DFT results

When Rh<sub>4</sub>S<sub>3</sub>OCl<sub>4</sub> (P3m1, no. 156) is calculated with r2SCAN+rVV10 (remark: without LO-TO splitting), the highest optical phonon frequency at Γ is 500 cm-1.
We ran HISS+SOC on Cu3Au-type Pt<sub>3</sub>Sn ((111) in-plane biaxial strain of +1%, no out-of-plane cell relaxation) (remark: without LO-TO splitting) and found that its highest optical phonon frequency at Γ is 172 cm-1.
When intermetallic NiCuGa (Amm2, no. 38) is calculated with r2SCAN meta-GGA (remark: without LO-TO splitting), the highest optical phonon frequency at Γ is 323 cm-1.
When ordered GaP<sub>0.25</sub>As<sub>0.25</sub>Sb<sub>0.5</sub> (Pmm2, no. 25) is calculated with SevenNet-0+D3(BJ) (machine-learned potential) (remark: without LO-TO splitting), the highest optical phonon frequency at Γ is 315 cm-1.
We ran r2SCAN meta-GGA on Ti2Al (P63/mmc) (remark: without LO-TO splitting) and found that its highest optical phonon frequency at Γ is 364 cm-1.
We ran r2SCAN meta-GGA on intermetallic ZrCuIn<sub>2</sub> (P4/mmm, no. 123) (remark: without LO-TO splitting) and found that its highest optical phonon frequency at Γ is 221 cm-1.
We ran PET-OMat-S (machine-learned potential) on CdSc2Ag (P4/mmm) (remark: without LO-TO splitting) and found that its highest optical phonon frequency at Γ is 196 cm-1.
When famatinite-type Cu<sub>3</sub>AsSe<sub>4</sub> (sheared by +3% between the [110] and [001] axes) is calculated with PET-MAD-S 1.6 (machine-learned potential) (remark: without LO-TO splitting), the highest optical phonon frequency at Γ is 223 cm-1.
When zirconium titanium nickel silicide (ZrTiNiSi<sub>3</sub>) (Amm2, no. 38) is calculated with PET-OMat-S (machine-learned potential) (remark: without LO-TO splitting), the highest optical phonon frequency at Γ is 395 cm-1.
When Co2Cu2Al (I4/mmm) is calculated with PET-OMat-S (machine-learned potential) (remark: without LO-TO splitting), the highest optical phonon frequency at Γ is 319 cm-1.
We ran GGA-PBEsol on YScO3 (Imma) (at 10 GPa) (remark: without LO-TO splitting) and found that its highest optical phonon frequency at Γ is 752 cm-1.
When intermetallic WRh (Pmma, no. 51) ((010) biaxial strain, ε = +2.4%) is calculated with HSE06 hybrid DFT (remark: without LO-TO splitting), the highest optical phonon frequency at Γ is 194 cm-1.